Simulation summary

crystal & case & functional & remark & result \\
\hline
gaseous Nb(NtBu)Br3 & name: tribromo(tert-butylimido)niobium & ωB97M-V//ωB97X-D3(BJ) & - & change in the cation's energy on relaxing from the neutral's geometry -0.43 eV; change in the anion's energy on relaxing from the neutral's geometry -0.50 eV \\
Mo(110)-(2×1) with 0.5 ML of O in threefold hollow sites & surface O atom (bonded to 3 Mo, and to Si of the adsorbate; 0.2 Å above the adsorbate-free surface's top heavy atom; one of 2 alike) beside reacted trisilylamine (split into H6NSi3 (on Mo and O) and 3 × H (on Mo)), adsorbed at an areal density of 0.89/nm² & r2SCAN ΔSCF on r2SCAN+rVV10 geometries & its lab check passed, but had no case like this; other products may be lower & core-level O 1s binding energy (from the Fermi level, calibrated to one measured line) 531.62 eV \\
gaseous Si(CF3)F & name: fluoro(trifluoromethyl)silicon & ωB97M-V//ωB97X-D3(BJ) & - & Si 3p share of the extra electron's orbital in the relaxed anion 87 %; F 2p share of the extra electron's orbital in the relaxed anion 8 %; root-mean-square radius of the extra electron's orbital in the relaxed anion 1.9 Å \\
substrate-free HfO2 film with a thickness of 8 cation layers, cut parallel to the (100) plane of the polar Pca21 crystal & polar axis [001], H2O-covered surfaces (2 H2O/25 Å² each) & r2SCAN+rVV10 & not checked against measurements; sensitive to the arrangement of H & magnitude of the difference between its faces' vacuum levels 0.01 eV; change in ionisation energy from the bare film (from the bulk band edge, mean of both faces) -1.79 eV \\